Simulation summary

At the scalar-relativistic r2SCAN level, an isolated pair of neutral Sr and Ta atoms (lowest electronic state found, relative to the separate atoms) (remark: not checked against measurements) shows an interatomic potential at 0.8 Å of 575.5 eV, an interatomic potential at 0.9 Å of 356.7 eV and an interatomic potential at 1 Å of 224.9 eV.

According to rev-vdW-DF2//r2SCAN+rVV10, gaseous InF2(CH3) (remark: only r2SCAN+rVV10 has a lab check's verdict) has a dimerization energy per dimer, negative if bound of -1.85 eV.

At the DFT (r2SCAN) level, Ba_i in amorphous SiO₂ (charge state q = 0, lowest-energy site per supercell, averaged over supercells) (remark: not checked against measurements; a learned potential made the glass) shows an E_sol vs. bulk Ba of -0.90 eV and an insertion energy relative to an isolated Ba atom of -2.91 eV.

According to scalar-relativistic CCSD(T), an isolated system of one neutral boron atom and one neutral germanium atom (most stable electronic state found, E = 0 for the dissociated atoms) (remark: not checked against measurements) has an interatomic potential at 0.1 Å of 11157.8 eV, an interatomic potential at 0.125 Å of 7735.0 eV, an interatomic potential at 0.15 Å of 5590.6 eV, an interatomic potential at 0.2 Å of 3171.3 eV, an interatomic potential at 0.25 Å of 1966.1 eV and an interatomic potential at 0.3 Å of 1313.4 eV.

At the DFT (r2SCAN) level, an O atom (bonded to 2 In and 1 Ga; 3.69 Å from the defect) at interstitial H (charge +1; as a hydroxyl; nearest metals Zn at 2.5 Å, In at 2.8 Å, In at 2.8 Å, Ga at 3.0 Å and In at 3.1 Å) in amorphous InGaZnO₄ cooled from the melt at 270 K/ps (remark: not checked against measurements; a learned potential made the glass; without the cell's charged background, about 0.2 eV higher per unit of positive charge; with the core hole its sign may differ) shows an O 1s binding energy shift in the initial-state approximation, relative to the O mean in the pristine film of 0.14 eV and an initial-state O 1s core-level binding energy shift relative to the same atom in the defect-free structure of 0.07 eV.

According to r2SCAN on HSE06 geometries, a F dopant on an O site (F_O) in zircon-type HfSiO₄ (charge 0, spin 1/2, about Cs symmetry, nucleus: Si with 3 O at 1.61 to 1.62 Å and 1 Si at 2.66 Å, with the most spin) (remark: this charge is never the stable one) has a net unpaired spin inside the atomic Voronoi polyhedron of 0.445 electrons.

According to dielectric-dependent range-separated hybrid r2SCAN, a vacancy on an inner site of S in free-standing monolayer TiS3 (remark: a charge is only barely stable) has a stable defect charge q (EF = midgap) of 1 e, a q_max (stable charge states) of 2 e and a minimum stable defect charge q_min of 0.00 e.

At the r2SCAN+rVV10 level, a C atom (in a molecule with no bond to the surface; bonded to 2 H, N and C) of intact adsorbed (3-aminopropyl)triethoxysilane on amorphous SiO₂ bearing 4.1 silicon-bound CH₃ groups per square nanometer (adsorption density 0.69 nm⁻²) (remark: one small patch, and a learned potential made the glass) shows a min. C-H bond distance of 1.09 Å, a longest C–H bond length of 1.10 Å, a length of the C–N bond of 1.46 Å, a C–C bond length of 1.53 Å and a Δz above the uppermost heavy atom of the adsorbate-free surface of -0.6 Å.

At the DFT (PBEsol) level, nitrogen atoms inserted at random interstitial positions in Rh [Fm3̄m] (c = 5.8/100 per lattice site) shows an atomic RMSD from ideal lattice sites of 0.07 Å, a largest principal strain against the perfect crystal at equal volume (in any cell, uncertain by up to 2 points) of 0.1 % and a mean coordination number (CN) of an interstitial with Rh atoms of 6.

According to ωB97M-V//ωB97X-D3(BJ), gaseous MoCp2Cl (name: chlorobis(cyclopentadienyl)molybdenum) has a ground-state 2S + 1 value of 2.

According to LAK ΔSCF on r2SCAN geometries, an O atom (of a hydroxyl; neighbours Zn at 2.02 Å (which has 4 O), In at 2.21 Å (6 O), Zn at 2.26 Å (5 O); H at 0.970 Å; 0.97 Å from the defect) at interstitial H (charge +1; as a hydroxyl; nearest metals Zn at 2.5 Å, Zn at 2.7 Å, Zn at 2.8 Å, In at 2.9 Å and Ga at 3.6 Å) in a-InGaZnO (In:Ga:Zn = 4:2:3) (remark: a learned potential made the glass; without the cell's charged background, about 0.2 eV higher per unit of positive charge) has an O 1s chemical shift in binding energy, referenced to the average of all O sites in the defect-free film of 1.69 eV.

At the rev-vdW-DF2 on r2SCAN+rVV10 geometries level, the reaction Si-C + H2 → Si-H + H-C of one molecule with one Si-C bond in amorphous SiOCN (hydrogen content 11 at.%, cell composition Si₄₀O₄₀N₁₈C₁₀H₁₄) (at one 1.93 Å bond picked as typical, with the attacked Si bonded to 1 O, 1 N and 2 C, and the leaving C to 4 Si at angles of 102°, 107° and 113° to the bond) (remark: barely checked against measurements; the glass is a bond-switching model; other bonds change too; probably about 0.2 eV too low, to judge by coupled cluster on molecules) shows an ETS (vs. free gas + empty glass) of 2.78 eV and an E_act with respect to the molecule's most favorable state next to the bond of 1.02 eV.

According to transition-state theory on optB88-vdW//r2SCAN+rVV10, the reaction O-[C3H9Si]* + MoO2Cl2 → O-MoOCl2(O[C3H9Si])* at a full inhibitor layer of (dimethylamino)trimethylsilane (bound by SiMe3(NMe2) + H* → SiC3H9* + C2H7N; 3.4 per nm²) on Si(100)(2×1) saturated with one OH/H pair per dimer (all OH on one side of the row) (lateral cell area 1.18 nm², under 10 Pa of gas) (remark: not checked against measurements; the product can fall back, so it assumes a further step that takes 1 s; with estimated vibrations) has a log10 of the net rate per site in s⁻¹ at 250 °C, ignoring competing reactions of -19.5, a log10 of the net rate per site in s⁻¹ at 400 °C, ignoring competing reactions of -17.3 and a log10 of the net rate per site in s⁻¹ at 550 °C, ignoring competing reactions of -16.8.

At the RPBE level, the (118)[11̄0] symmetric tilt boundary of C11b-MoSi₂ (remark: not checked against measurements) shows a grain boundary energy of 1.970 J m⁻².

According to DFT (r2SCAN), polar orthorhombic (Pca21) ZrO2 with Y on 6.25% of the cation sites and compensating vacancies on 1.56% of the O sites, with the dopants filling adjacent cation planes in turn, normal to the polar phase's b axis (stress-free, Zr30Y2O63 cell, uniform polarization reversal with the polar and spacer layers swapping roles) (remark: the same calculation in r2SCAN+rVV10 missed its lab check; real films switch at far lower fields) has an intrinsic coercive field from the maximum slope of the switching path, forward of 7.4 MV/cm and an Ec,int from the path's maximum slope, backward direction of 6.2 MV/cm.

At the HSE06-D3//r2SCAN+rVV10 level, GeH₄ on hydroxylated bixbyite Y₂O₃(111) with 3.1 bridging OH per nm² (adsorbed without dissociation, 0.52/nm²) (remark: not checked against measurements) shows an Ead (negative values indicate attraction to the surface) of -0.51 eV.

At the DFT (r2SCAN) level, an O atom (bonded to 4 In; 2.66 Å from the defect) at interstitial H (charge +1; as a hydroxyl; nearest metals In at 2.6 Å, In at 2.7 Å, In at 2.7 Å, In at 2.8 Å and In at 3.0 Å) in amorphous indium zinc oxide with an atomic In:Zn ratio of 5:1 (remark: such values missed their lab check; a learned potential made the glass) shows a ¹⁷O quadrupole coupling C_Q (eQV_zz/h) of -2.60 MHz and a η (EFG) of 0.72.

According to DFT (r2SCAN), a single Co interstitial in borosilicate glass containing four B per 15 Si atoms (cell average, taking the minimum-energy configuration from each cell) (remark: not checked against measurements; the glass is a bond-switching model) has an E(2+/+) - E_VBM of 1.67 eV, an E(+/0) - E_VBM of 4.01 eV and an E(0/−) - E_VBM of 4.65 eV.

According to PBEsol on r2SCAN+rVV10 geometries, the short-circuited Rh(110)/Pca2_1-Hf₀.₅Zr₀.₅O₂(001)/Rh(110) heterostructure (single-domain ordered-alloy film of 8 cation layers, abrupt interfaces, fcc-Rh coherently strained to the film, cubic fluorite as the polarization reference) (remark: the same calculation in r2SCAN+rVV10 missed its lab check; includes any change in the interface's bonding) has a ferroelectric modulation of the electron barrier height (polarisation away from minus towards the electrode) of -0.10 eV.

According to DFT (r2SCAN), B at a substitutional site neighboring Be at a substitutional site (B_C–Be_C) in cubic diamond (C) (charge 0, nearly C3v symmetry, atom: the defect's B, with 3 C and 1 Be as neighbours) has a largest principal self-force constant with all other atoms frozen of 43.8 eV/Å², an on-site force constant along the intermediate principal axis (all other atoms fixed) of 43.1 eV/Å² and a smallest eigenvalue of the on-site force-constant matrix with all other atoms held fixed of 17.8 eV/Å².

At the DFT (PBEsol) level, Pca2₁ HfO₂ with Al on 6.25% and Ta on 6.25% of the cation sites (coherently strained (001) film, -2% biaxial, disorder represented by one Hf₂₈Al₂Ta₂O₆₄ quasirandom cell, single ferroelectric domain, 1-axis long, 3-axis parallel to the fluorite-referenced polarization) (remark: not checked against measurements) shows an e33 piezoelectric coefficient of -0.80 C m⁻², an e31 piezoelectric coefficient of -1.28 C m⁻², an e32 piezoelectric coefficient of -1.51 C m⁻², an e15 piezoelectric coefficient of -0.22 C m⁻² and an e24 piezoelectric coefficient of 0.66 C m⁻².

According to B2GP-PLYP-D3(BJ)//ωB97X-D3(BJ), the gas-phase dissociative ionization e⁻ + Si(nPr)F2 → SiF2⁺ + nPr + 2 e⁻ (remark: not checked against measurements) has a thermochemical reaction threshold ΔE(0 K) of 12.28 eV.

At the hybrid DFT (HSE06) level, a carbon–silicon divacancy (V_C–V_Si) in 4H-SiC (4H polytype, charge 0, spin 1, on the hexagonal site of Si and the quasi-cubic site of C, about Cs symmetry, nucleus: Si with 4 C at 1.83 to 1.91 Å, 1.83 Å from the atom with the most spin, mean of 2 alike, the 3rd highest in isotropic coupling's size of 3 such) (remark: the ground state is unsure; the isotropic part lacks core polarization) shows a ²⁹Si isotropic hf coupling (Axx + Ayy + Azz)/3 of 9.30 MHz and an anisotropic part b of the silicon-29 hyperfine interaction (where A∥ = a + 2b) of -0.55 MHz.

At the r2SCAN-D4/SMD//B3LYP-D4 with no outer waters and a literature proton hydration energy level, the aqueous half-reaction [Cu(C3H6NO2)(H2O)4]⁺ + e⁻ ⇌ [Cu(C3H6NO2)(H2O)] + 3 H2O (ligand, in any protonation state: L-alaninate) (remark: the same calculation in ωB97M-V/SMD missed its lab check; the method's mean absolute error on like measurements is 0.26 V) shows a standard electrode potential vs SHE of -0.11 V.

According to r2SCAN+rVV10, a single Cu adatom on Co(0001) with a quarter monolayer of N (remark: not checked against measurements; the added element's arrangement is assumed) has an adatom migration barrier for hopping in the most favorable direction of 0.165 eV.

At the detailed balance with unit sticking on optB88-vdW//rev-vdW-DF2 level, CH3F adsorbed on Cu(111) (remark: the same calculation in rev-vdW-DF2 missed its lab check on binding energies) shows a log₁₀ of the desorption rate coefficient in s⁻¹ at 200 °C of 12.0, a log₁₀ of the desorption rate coefficient in s⁻¹ at 300 °C of 12.3 and a log₁₀ of the desorption rate coefficient in s⁻¹ at 400 °C of 12.4.

According to PBE0-D3(BJ)/SMD//B3LYP-D4 with 12 explicit outer waters, the proton dissociation step [In(C₅H₇O₂)(H₂O)₄]^2+ <=> [In(C₅H₇O₂)(OH)(H₂O)₃]^+ + H^+ in water (ligand, in any protonation state: acetylacetonate) (remark: the same calculation in ωB97M-V/SMD missed its lab check; the method's mean absolute error on like measurements is 2.2 log units) has a −log Ka at 25 °C of 4.6.

At the PBEsol + Boltzmann transport with electron-phonon scattering level, Li2PdGa [F-43m] (remark: the same calculation in r2SCAN missed its lab check) shows a phonon-limited electrical resistivity at 295 K of 8.27 μΩ cm and an electron mean free path λ at 295 K, from the ρλ product and the phonon-limited resistivity of 9.88 nm.

According to rev-vdW-DF2, the (CH₃)₃CNH adsorbate on Mo(111) has a net charge of the adsorbed species by Bader analysis of -0.57 e, a work-function difference between the surface with and without the adsorbate, one adsorbate per 1.2 nm² of -0.63 eV and a largest harmonic frequency of the adsorbed species of 3219 cm-1.

According to r2SCAN+rVV10//rev-vdW-DF2, the reaction NiCl* → Ni* + Cl* on Al/Ni-terminated NiAl(110) precovered with 6.4 CH per nm² (surface cell area 0.94 nm²) (remark: the same calculation in rev-vdW-DF2 missed its lab check on clean surfaces' barriers; the layer has a lower arrangement that the search missed; counts from the reactant's rearranged layer) has a transition-state energy relative to that on the clean surface, both referenced to the gas phase of -0.37 eV.

At the ωB97X-D3(BJ) level, gaseous MoO2Br2⁻ (doublet, anion of: dibromodioxomolybdenum) shows a charge on the Mo atom from Hirshfeld population analysis (HPA) of 0.61 e, a Hirshfeld atomic charge of each O of -0.45 e, a Hirshfeld atomic charge of each Br of -0.36 e, a Hirshfeld spin on Mo of 0.78, a Hirshfeld spin population ρ_spin of each O of 0.03 and a Hirshfeld spin population ρ_spin of each Br of 0.08.

According to r2SCAN on HSE06 geometries, a La dopant on a Hf site neighboring an O-site vacancy (La_Hf–V_O) in monoclinic HfO₂ [P2₁/c] (charge 0, spin 1/2, on the O site with 3 Hf at a mean 2.08 Å, about C1 symmetry, nucleus: Hf with 7 O at 2.03 to 2.26 Å, 3.52 Å from the atom with the most spin) (remark: hardly checked against measurements for such a metal; the orbital term is left out, and may be large; the isotropic part lacks core polarization) has an isotropic hyperfine coupling constant of ¹⁷⁷Hf of 14.0 MHz and a dipolar ¹⁷⁷Hf hyperfine coupling constant T (A∥ = a_iso + 2T) of 0.64 MHz.